Computed values

When an ordered monolayer of the alcohol C10H5F17O (R-OH → RO* + H*, R = 1H,1H,2H,2H-perfluorodecyl, H* on a surface anion) on adsorbate-free rutile-type TiO₂(110) (grafting density 2.61 molecules/nm², 1 per simulation cell) is calculated with optB88-vdW on rev-vdW-DF2 geometries (remark: this kind of calculation missed its lab check; sensitive to the slab's thickness; such changes were mostly too negative), the change in work function on coating (the step in the vacuum level, with no band bending) is -0.49 eV.
When the (1 0 0) facet of CuAl₂ (copper dialuminide) (I4/mcm) (C16 structure, 18.0 Å slab, relaxed in the 1×1 cell, a cut that shares one atomic plane's atoms between the two sides, with Al outermost on both sides, on one of the slab's two faces, for the Al atom 0.90 Å below the outermost atom) is calculated with DFT (r2SCAN), the outward displacement from the bulk site is -0.14 Å, the lateral displacement from the bulk site is 0.03 Å, the Bader charge is 0.47 e and the shortest Al-Cu distance is 2.489 Å.
When the reaction HCOOH* → HCOO* + H* on Mo(110) precovered with 1.1 PhMe per nm² (1.75 nm² cell) is calculated with optB88-vdW//rev-vdW-DF2 (remark: not checked against measurements), the reaction energy (each species adsorbed separately) is -1.18 eV.
We ran HSE06 on r²SCAN geometries on a Ga atom (bonded to 5 O; 2.38 Å from the defect) at an O vacancy with two H 2.1 and 4.1 Å away (charge +2; as one H on metal and a hydroxyl; the missing O was bonded to 1 In and 2 Ga; the metals nearest to the vacant site are Ga at 2.4 Å, In at 2.5 Å, Ga at 2.6 Å, In at 3.2 Å and In at 3.3 Å) in non-crystalline In–Ga–Zn oxide with [In]:[Ga]:[Zn] = 3:2:1 (remark: such values missed their lab check; a learned potential made the glass) and found that its quadrupole coupling C_Q of ⁷¹Ga is 10.2 MHz.
We ran DFT (r2SCAN) on the selenium-tellurium pair (Se_Si–Te_Si) in diamond cubic silicon (overall spin moment 0 μB when the defect charge is +2, 1 μB when it is +1) (remark: such energies were too low in their lab check) and found that its vertical emission energy if radiative (electron capture at charge +2) is 0.32 eV, its vertical photoionization energy (electron release from charge +1) is 0.38 eV, its vertical emission energy if radiative (hole capture at charge +1) is 0.39 eV and its vertical photoionization energy (hole release from charge +2) is 0.46 eV.
We ran DFT (LDA) on the Σ5 (210)[001] symmetric tilt GB in CsCl-type NiAl with Mn on Ni sites (2.73 at/nm² of solute) and found that its magnetic moment of the Mn solute is 2.78 μB.
When gaseous Zr(NEt2) (name: (diethylamido)zirconium) is calculated with G0W0@ωB97X-D3(BJ)//ωB97X-D3(BJ) (remark: not checked against measurements; a ground state's spin is unsure), the binding energy of occupied level 7 (counted from the highest, with levels of like energy grouped) is 12.9 eV, the binding energy of occupied level 8 (counted from the highest, with levels of like energy grouped) is 13.3 eV, the binding energy of occupied level 9 (counted from the highest, with levels of like energy grouped) is 13.7 eV, the binding energy of occupied level 10 (counted from the highest, with levels of like energy grouped) is 14.6 eV, the binding energy of occupied level 11 (counted from the highest, with levels of like energy grouped) is 16.4 eV and the binding energy of occupied level 12 (counted from the highest, with levels of like energy grouped) is 18.9 eV.
When the dissociation of adsorbed SiF₂I into adsorbed SiF₂ and I on the Co/Si-terminated CoSi₂(110) surface is calculated with harmonic transition-state theory on rev-vdW-DF2 (remark: this method missed its lab check on barriers), the log10 of the forward rate constant in s⁻¹ (200 °C) is 12.0, the log10 of the forward rate constant in s⁻¹ (300 °C) is 12.2, the log10 of the forward rate constant in s⁻¹ (400 °C) is 12.3 and the log10 of the backward rate constant in s⁻¹ (300 °C, per site at unit coverages) is 12.4.
When reacted GaMe3 (split into C2H6Ga (on C) and CH3 (on Si)) on bare 4H-SiC(11-20) (coverage 0.93 per nm²) is calculated with r²SCAN on r²SCAN+rVV10 geometries (remark: other products may be lower), the shift of the vacuum level by the adsorbate (relative to the adsorbate-free surface) is -0.67 eV.
When arsenic incorporated on the tin sublattice in inverse spinel zinc orthostannate (P4₁22) is calculated with DFT (r2SCAN), the unpaired electrons (charge +1) is 0.0 and the unpaired electrons (charge 0) is 1.
When a single Ni adatom at an A step (with a square microfacet) of Pd(111) is calculated with RPBE (remark: the same calculation in r2SCAN+rVV10 missed its lab check on metal adatoms; the slab's magnetism may be an artefact), the adsorption energy at the step's foot, from the free atom (negative if bound) is -3.687 eV.
When a Zn atom (bonded to 4 O at 1.98 to 2.18 Å) in amorphous In-Ga-Zn oxide (In:Ga:Zn = 1:1:2) (defect-free, quenched sample 8) is calculated with HSE06 on r²SCAN geometries (remark: such values missed their lab check; a learned potential made the glass), the quadrupole coupling C_Q of ⁶⁷Zn is 18.4 MHz.
We ran r²SCAN ΔSCF on r²SCAN+rVV10 geometries on a C atom (bonded to H and 2 C, and to Co of the surface; C-C 1.43 to 1.44 Å, C-surface Co 2.02 Å; one of 2 alike) of intact adsorbed PhSH on bare (0001)-oriented cobalt surface (adsorbed at an areal density of 1.19/nm²) (remark: its lab check passed, but had no case like this; at best metastable, as a reacted form is lower) and found that its core-level C 1s binding energy (from the Fermi level, calibrated to one measured line) is 284.34 eV.
We ran binary-encounter-Bethe (BEB) theory on G0W0 levels//ωB97X-D3(BJ) on gaseous COCl2 (name: carbonyl chloride) (remark: not checked against measurements) and found that its electron energy at the peak of the ionization cross section is 79 eV.
When an interstitial titanium atom in cubic gallium arsenide (charge state +1, 3 unpaired electrons, free-carrier scattering neglected, defect concentration 1 × 10²⁰ cm⁻³) is calculated with PBEsol (partly with r²SCAN force constants) + T-matrix and Boltzmann transport (remark: the same calculation in r2SCAN missed its lab check on dopants that give free carriers; the defect's scattering is probably a little low; leaves out scattering by the defect's spin or reorientation), the lattice thermal conductivity at 200 K is 35.0 W/(m K), the lattice thermal conductivity at 400 K is 18.7 W/(m K) and the lattice thermal conductivity at 600 K is 12.7 W/(m K).
We ran r²SCAN+rVV10//rev-vdW-DF2 on Si₂Cl₆* → SiCl₂SiCl₃* + Cl* on the Si-terminated NiSi₂(111) surface with 5.2 CH₂CHCH₂/nm² preadsorbed (simulation cell of 1.15 nm² in the surface plane) (remark: the same calculation in rev-vdW-DF2 missed its lab check on clean surfaces' barriers; the layer has a lower arrangement that the search missed; the surface itself rearranges; the search may have missed a lower arrangement of the layer; the barrier may be too low, as DFT didn't follow the whole path) and found that its energy of the transition state relative to the gas-phase reactant is 1.78 eV.
When a silylation intermediate (IrCl₃ + SiH₂Cl₂ → Ir(SiHCl₂)Cl₂ + HCl, gas phase) (triplet, whose only reacting bonds are the old Ir-Cl and the new Ir-Si) is calculated with r²SCAN-D4//ωB97X-D3(BJ) (remark: not checked against measurements; strong spin-orbit coupling is left out), the enthalpy at 298 K relative to the separated reactants is -114.3 kJ/mol.
We ran TASK on the C_Si–H complex near the interface between SiO₂ and the polar faces of 4H-SiC (depth 1.4 Å in the 4H-SiC, SiO₂ on C-face (0001̄), interface 2) (remark: one site in one model; shallow levels aren't counted; includes a wider rearrangement of the stack; its depth differs with its charge) and found that its stable charge with the Fermi level at the VBM of 4H-SiC is 3 e and its stable charge with the Fermi level at the CBM of 4H-SiC is -1 e.
When Tc on Mg's site in MgO (Fm-3m) (charge 0, spin 1/2, about D4h symmetry, nucleus: O with 6 Mg at 2.09 to 2.10 Å, 4.7 Å from the atom with the most spin, mean of 8 alike) is calculated with hybrid DFT (HSE06), the principal ¹⁷O hyperfine value (smallest in size) is -0.33 MHz, the principal ¹⁷O hyperfine value (middle in size) is -0.34 MHz, the principal ¹⁷O hyperfine value (largest in size) is -0.96 MHz and the core-polarization part of the isotropic ¹⁷O hyperfine coupling is 0.08 MHz.
We ran LAK ΔSCF on r²SCAN geometries on an O atom (neighbours Ga at 1.86 Å (which has 4 O), Ga at 1.88 Å (4 O), Zn at 1.95 Å (4 O); 2.94 Å from the defect) at an O vacancy (charge +2; the missing O was bonded to 2 Ga and 1 Zn; nearest metals Ga at 2.3 Å, Ga at 2.5 Å, Ga at 2.6 Å, Zn at 3.1 Å and Ga at 3.4 Å) in a-GaZnO (Ga:Zn = 2:1) (remark: not checked against measurements; a learned potential made the glass; without the cell's charged background, about 0.2 eV higher per unit of positive charge) and found that its core-level O 1s binding-energy shift (relative to its element's mean in the defect-free film) is -0.48 eV.
We ran DFT (r2SCAN) on magnesium incorporated on the zinc sublattice in sphalerite zinc telluride (electrically neutral) and found that its distance from Mg to Te (the 4 nearest Te) is 2.76 Å and its stretching force constant between Mg and Te (the 4 nearest Te) is 3.8 eV/Å².
When RuF₅* → RuF₄* + F* on CsCl-type RuSi(110), Ru/Si termination, 3.1 N(CH₃)₂ per nm² precoverage (simulation cell of 0.97 nm² in the surface plane) is calculated with harmonic transition-state theory on rev-vdW-DF2 (remark: this method missed its lab check on clean surfaces' barriers; an adsorbed state may be short-lived; the saddle has no imaginary mode on a rigid slab; may be too fast, as any rise to the separated fragments isn't counted), the log10 of the forward rate constant in s⁻¹ (200 °C) is 12.1, the log10 of the forward rate constant in s⁻¹ (300 °C) is 12.2 and the log10 of the forward rate constant in s⁻¹ (400 °C) is 12.3.
When an ordered monolayer of the silanetriol C4H12O3Si (O-H* + R-Si(OH)3 → O-Si(OH)2R* + H2O, R = butyl) on α-quartz SiO2(10-10) with 7.6 vicinal silanols per nm² (grafting density 3.82 molecules/nm², 1 per simulation cell) is calculated with rev-vdW-DF2 (remark: this kind of calculation missed its lab check; such changes were mostly too negative; the silanes aren't cross-linked), the change in work function on coating (the step in the vacuum level, with no band bending) is -0.31 eV.
We ran r²SCAN+rVV10 with HSE06 band edges on Ru on Bi's site in rhombohedral Bi2Te3 (R-3m) (in the growth that favours it most, with chemical potentials relative to the elements of -0.34 eV for Ru and 0 eV for Bi) (remark: the defect may not keep this charge in a larger cell; not checked against measurements) and found that its formation energy with Fermi level at valence band top (charge +3) is 2.05 eV.
We ran PBEsol on HSE06 geometries on Mn on Ga's site next to Si on Ga's site in wurtzite GaN (P63mc) (charge +1, spin 2, about Cs symmetry, nucleus: Ga with 4 N at 1.94 to 1.96 Å, 3.16 Å from the atom with the most spin, mean of 2 alike) (remark: the isotropic part lacks core polarization) and found that its isotropic ⁶⁹Ga hyperfine coupling a is 18.5 MHz and its axial ⁶⁹Ga hyperfine coupling b (A∥ = a + 2b) is 1.06 MHz.
We ran PBEsol ΔSCF on r²SCAN geometries on the tellurium self-interstitial in sphalerite-type cadmium telluride (charge +2, atom: Cd with 4 Te at 2.74 to 3.20 Å, 3.2 Å from the defect) (remark: such values missed their lab check, which had only other elements; metastable, as the same atoms form a lower defect) and found that its core-level Cd 3d binding-energy shift (relative to the perfect crystal) is 0.84 eV.
When gaseous WOCl4(C2H4) (name: tetrachloro(ethylene)oxotungsten) is calculated with G0W0@ωB97X-D3(BJ)//ωB97X-D3(BJ) (remark: not checked against measurements), the binding energy of occupied level 1 (counted from the highest, with levels of like energy grouped) is 10.9 eV, the binding energy of occupied level 2 (counted from the highest, with levels of like energy grouped) is 11.0 eV, the binding energy of occupied level 3 (counted from the highest, with levels of like energy grouped) is 11.7 eV, the binding energy of occupied level 4 (counted from the highest, with levels of like energy grouped) is 11.9 eV, the binding energy of occupied level 5 (counted from the highest, with levels of like energy grouped) is 13.0 eV and the binding energy of occupied level 6 (counted from the highest, with levels of like energy grouped) is 13.3 eV.
When the reaction H2O* → OH* + H* on Ir(111) precovered with 1.9 hfac per nm² (1.61 nm² cell, hfac: hexafluoroacetylacetonate) is calculated with rev-vdW-DF2 (remark: this method missed its lab check on clean surfaces' barriers; the layer rearranges into a higher form than its reference, and a lower one may exist; the clean surface's cell may differ in width), the energy of the transition state less that on the clean surface, both relative to the gas is -0.08 eV.
We ran PBEsol on r²SCAN geometries on an interstitial metal atom, Ti, in a-SiN:H with hydrogen concentration of 20 at.% (charge q = +3, EF − E_VBM = Eg/2, mean of the per-cell minimum-energy sites) (remark: not checked against measurements; the glass is a bond-switching model) and found that its solution energy (against bulk Ti) is 2.49 eV and its solution energy (against a free Ti atom) is -3.34 eV.
When a bilayer of PtSSe (S-Pt-Se from the bottom) in AbC AcB stacking (sites lettered from the bottom, anions in capitals) is calculated with optB86b-vdW (remark: not checked against measurements; sensitive to the choice of valence shells), the interlayer spacing between the facing atomic planes is 2.826 Å.
We ran optB88-vdW//rev-vdW-DF2 on the reaction Rh(EtCp)* + O* → Rh(cyclo[C(CHCH3)CHCHCHCH])* + OH* on Rh(100) (remark: this method puts whole depositions too far uphill; an adsorbate's ring lies on the surface, and has nearly left its metal) and found that its reaction energy (each species adsorbed separately) is -0.53 eV.
When an ordered monolayer of the thiol C11H24OS (R-SH → RS* + H*, R = 11-hydroxyundecyl, H* on a surface anion) on uncoated AlN(101̄0) substrate (grafting density 2.59 molecules/nm², 2 per simulation cell) is calculated with rev-vdW-DF2, the number of gauche bonds in the tails is 0 per cell, the mean number of bonds to the surface is 2 per molecule and the mean bond length from the molecule's S to the surface's Al is 2.49 Å.